Crystal	Symmetry	Case	Functional	Remark	Result
NbNiAs2	Pnma	r2SCAN structure, axes b < a < c	LAK + Boltzmann transport with a constant relaxation time	the same calculation in r2SCAN missed its lab check on Hall coefficients for a constant mean free path	initial slope dρ_H/dB of the ordinary Hall resistivity for B ∥ a at 295 K (negative if electron-like) 7.72 ×10⁻¹⁰ m³/C; initial slope dρ_H/dB of the ordinary Hall resistivity for B ∥ b at 295 K (negative if electron-like) 2.13 ×10⁻¹⁰ m³/C; normal Hall coefficient at 295 K in a weak magnetic field parallel to c (negative for n-type conduction) -1.03 ×10⁻¹⁰ m³/C; 295 K ordinary Hall coeff. (low field, avg. over directions, − for electrons, + for holes) 2.94 ×10⁻¹⁰ m³/C
Al(C2H5)Cl2* → AlCl2* + C2H5* on the Al-terminated γ-TiAl (110) surface	-	-	rev-vdW-DF2	this method missed its lab check; only an estimate, as no saddle converged	reaction barrier measured from the adsorbed reactant 0.35 eV; transition-state energy relative to the gas-phase reactant -1.45 eV
C2H2* dissociation to 2 CH* on the Al/Ir termination of IrAl(110)	-	-	harmonic transition-state theory on optB88-vdW//rev-vdW-DF2	the same calculation in rev-vdW-DF2 missed its lab check on barriers	200 °C forward rate constant, log10(k/s⁻¹) -7.3; 300 °C forward rate constant, log10(k/s⁻¹) -3.7; 400 °C forward rate constant, log10(k/s⁻¹) -1.2; log10(k_rev/s⁻¹) at 300 °C, per site at unit coverages 5.5; log10 of the reactive sticking coefficient at 300 °C 0.0
CH3* dissociation to CH2* + H* at the (111) surface of nickel	-	-	r²SCAN+rVV10//rev-vdW-DF2	the same calculation in rev-vdW-DF2 missed its lab check	reaction barrier measured from the adsorbed reactant 0.74 eV
the reaction TiCl4* + Si* → TiCl3* + SiCl* on Si-terminated C54-TiSi2(111)	-	-	harmonic transition-state theory on optB88-vdW//rev-vdW-DF2	the same calculation in rev-vdW-DF2 missed its lab check on barriers	log10(k_rev/s⁻¹) at 300 °C, per site at unit coverages 6.0
α-Sb2Te3	-	I-for-Te substitution (I_{Te}), on the 6c site with 3 Sb neighbours at a mean 3.00 Å	r²SCAN+rVV10 with HSE06 band edges + a hydrogenic model with r²SCAN's band mass	an unsure finite-size correction; spin-orbit coupling matters here, and is left out; this method missed its lab check	(0/1+) level relative to the valence band maximum 0.43 eV; (0/1+) level's depth below the conduction band minimum 0.00 eV
the Σ29 (423)[11-2] symmetric tilt grain boundary in bcc W	-	-	LAK + Landauer transport	the same calculation in r2SCAN missed its lab check	ASR (area-specific resistance) 1.90 fΩ m²; R̄ 58.0 %; ballistic Landauer conductance per unit area 0.3056 ×10¹⁵ S/m²
a-In–Ga–Zn–O with cation ratio In:Ga:Zn = 4:2:3	-	In atom (bonded to 4 O at 1.97 to 2.14 Å), defect-free, quenched sample 5	HSE06 on r²SCAN geometries	such values missed their lab check, which had only other elements; a learned potential made the glass	¹¹⁵In nuclear quadrupole coupling constant (C_Q) -369 MHz
the fcc Ir(111) / CsCl-type RhAl(110) junction	-	listed from the bottom up, matched at 15:8 surface cells, strained by up to 1.6%, close-packed rows parallel	PBEsol	the same calculation in r2SCAN missed its lab check; an idealized interface	W_adh, RhAl on Ir 4.26 J m⁻²
3C-SiC	F-43m, cubic	complex of a C vacancy and a H interstitial (V_{C}–H_{i}), in its lowest form at each charge	HSE06	not checked against measurements	relaxation volume in charge state 0 1.2 Å^3; biaxial strain coefficient of the defect formation energy ((001) plane, tensile positive), lowest value over all orientations, charge state 0 -97 meV/%; maximum dE_f/dε over defect orientations for biaxial tensile strain in the (001) plane, charge state 0 123 meV/%; minimum ∂E_form/∂ε over orientations, uniaxial tension along [110] with lateral relaxation, charge state 0 -51 meV/%; strain derivative of the defect formation energy for uniaxial stress along [110] (tensile strain positive), charge state 0, maximum over defect orientations 155 meV/%
one iridium atom on free-standing monolayer 1H-WSe2 with a vacancy of one tungsten and three of its selenium neighbours (cut from the upper face)	-	at the transition state for passing through	r²SCAN+rVV10	-	deformation energy of the sheet 1.97 eV
NO/Pt(111)	-	1.29 nm² cell	rev-vdW-DF2	-	adsorption energy per adsorbate averaged over the adlayer, 12.4 per square nanometre, negative if bound -1.43 eV